{"formula": "elementary step *NH3 + *Cl → *NH2 + *HCl on the Si-terminated (011) surface of IrSi (b < a < c setting)", "xc": "rev-vdW-DF2", "dTS(N-H), breaking bond [Å]": 2.76, "H–Cl distance in the transition state, forming bond [Å]": 1.30, "imaginary frequency of the transition state (magnitude, rigid slab) [cm⁻¹]": 256, "net Bader charge of the adsorbate at the transition state [e]": -0.74, "E_ZPE(TS) − E_ZPE(IS) [eV]": -0.19}
{"formula": "clean (10-10) surface of AlN", "case": "surface N atom (bonded to 3 Al, and to In of the adsorbate; level with the adsorbate-free surface's top heavy atom; one of 2 alike) beside reacted InMe3 (split into CH3In (on N) and 2 × CH3 (on Al)), coverage 1.08 per nm²", "xc": "HSE06 ΔSCF on r2SCAN+rVV10 geometries", "remark": "its lab check passed, but had no case like this; other products may be lower", "N 1s binding energy (referenced to the vacuum level of the adsorbate-free surface, calibrated to one measured line) [eV]": 400.94, "binding energy offset of the nitrogen 1s photoemission peak from the substrate's own peak [eV]": -0.19}
{"formula": "beta-gallia", "case": "arsenic substitutional on oxygen (As(O)), on the O site with 4 Ga neighbours at a mean 2.01 Å, net spin 0 μB at charge +5 and 1 μB at charge +4", "xc": "r²SCAN", "remark": "it has rearranged away from the named sites; the same atoms are lower as another defect; one charge is never the lowest (negative U); an unsure charge correction; such values missed their lab check", "Franck–Condon energy EFC in final charge state +5, from the ground-state geometry of initial charge state +4 [eV]": 1.77, "Huang–Rhys factor for lattice relaxation after the charge-state change +4 → +5, evaluated in charge state +5": 42, "effective phonon energy ħΩ in charge state +5, along the +5/+4 configuration coordinate [meV]": 38, "effective phonon energy ħΩ in charge state +4, along the +5/+4 configuration coordinate [meV]": 29}
{"formula": "α-cristobalite SiO2(101) with 4.9 single silanols per nm²", "case": "reaction O-Mo(NtBu)2(NMe2)* + H → O-Mo(NtBu)2(NMeCH2)* + H2 (hydrogen abstraction by a radical; following O-H* + Mo(NtBu)2(NMe2)2 → O-Mo(NtBu)2(NMe2)* + HNMe2; the grafted Mo is bonded to one O of the surface), 1.63 nm² cell", "xc": "HSE06-D3(BJ)//r2SCAN+rVV10", "remark": "not checked against measurements", "E_ads before reaction (negative = bound) [eV]": 0.05, "E(separated products) − E(separated reactants) [eV]": -0.64, "reaction energy from separated reactants to adsorbed products, before desorption [eV]": -0.71, "desorption energy of the gaseous product [eV]": 0.07}
{"formula": "the gas-phase ion-pair formation e⁻ + GaMePh → GaMe⁺ + Ph⁻ + e⁻", "xc": "r2SCAN-D4//ωB97X-D3(BJ)", "remark": "not checked against measurements", "Eth (thermochemical, 0 K) [eV]": 8.72}
{"formula": "rock-salt magnesia", "case": "indium substitutional on magnesium (In(Mg)), with the pure elements as reservoirs", "xc": "HSE", "remark": "a lower state may be missing; not checked against measurements", "formation energy for EF in the middle of the band gap [eV]": 3.73, "defect charge state q (EF at midgap) [e]": 1, "E_f(q = +1, EF = E_VBM) [eV]": 0.46, "E_f(q = -1, EF = E_VBM) [eV]": 12.16}
{"formula": "the gas-phase dissociation SnH2(thf) → SnH2 + THF", "case": "thf: tetrahydrofuran", "xc": "PBE0-D3(BJ)//ωB97X-D3(BJ)", "remark": "not checked against measurements", "bond dissociation energy (BDE) at 0 K [eV]": 0.69}
{"formula": "the gas-phase reaction Y(tBu)3 → YH(tBu)2 + Me2C=CH2", "xc": "transition-state theory on ωB97M-V//PBE0-D3(BJ)", "remark": "not checked against measurements; the saddle lies below the separated products", "base-10 logarithm of the high-pressure limiting rate constant (in s⁻¹) at 200 °C": 6.6, "base-10 logarithm of the high-pressure limiting rate constant (in s⁻¹) at 300 °C": 7.8, "base-10 logarithm of the high-pressure limiting rate constant (in s⁻¹) at 400 °C": 8.6}
{"formula": "IrAl", "sg": "Pm-3m", "case": "magnesium substitutional on aluminum (Mg(Al))", "xc": "GGA-PBEsol", "remark": "not checked against measurements", "ΔEf relative to the most stable Mg site (Ir-rich limit set by E_f = 0 for a native defect) [eV]": 0.00, "ΔEf relative to the most stable Mg site (Al-rich limit set by E_f = 0 for a native defect) [eV]": 0.00, "defect formation energy relative to the lowest-energy Mg site, with chemical potentials halfway between their extremes [eV]": 0.00}
{"formula": "NiSi(010) (clean surface, Pnma indexing, b = shortest axis)", "case": "surface Si atom (bonded to 4 Ni, and to O of the adsorbate; 0.1 Å above the adsorbate-free surface's top heavy atom) beside intact adsorbed W(CO)6, coverage 0.89 per nm²", "xc": "r2SCAN on r2SCAN+rVV10 geometries", "remark": "the thin slab distorts; the surface is metastable, as it has a lower form; a bond of the surface opens", "Bader effective charge of silicon in the ground state [e]": 0.99, "QTAIM charge of Si in the presence of the core hole, including the hole's charge [e]": 0.29}
{"formula": "pseudomorphic V/Fe(110)", "xc": "r2SCAN+rVV10", "remark": "this method missed its lab check on wetting", "formation energy per atom of monolayer 1 relative to the unstrained bulk metal (negative = wetting) [eV]": 0.12, "incremental formation energy per atom of layer 2 vs. unstrained bulk metal [eV]": -0.09, "incremental formation energy per atom of layer 3 vs. unstrained bulk metal [eV]": 0.02, "Δγ for the first monolayer, bulk-metal reference [J/m2]": 0.33, "mean adatom binding energy in the first ML, gas-phase atom reference (positive = bound) [eV]": 4.79, "ΔE_bury per atom (first ML beneath one substrate layer) [eV]": -0.14}
{"formula": "HF-induced Si-Br cleavage in Si(SiH3)3-Br (halogen-etched Si cluster model, aqueous)", "case": "no further explicit waters, etchant at 1 mol/L, direct path with no adduct", "xc": "ωB97M-V/SMD//B3LYP-D4", "remark": "this method missed its lab check", "contribution of the gas-phase electronic energy to Δ‡G at T = 25 °C [kJ mol⁻¹]": 106.4, "continuum solvation contribution to ΔG‡ at 25 °C [kJ mol⁻¹]": 10.0, "vibrational zero-point term in the activation Gibbs energy at T = 25 °C [kJ mol⁻¹]": 2.1, "thermal enthalpy component of the free energy barrier at 25 °C [kJ mol⁻¹]": -1.7, "contribution of the entropy of activation to ΔG‡ at 25 °C (−TΔS‡) [kJ mol⁻¹]": 31.9}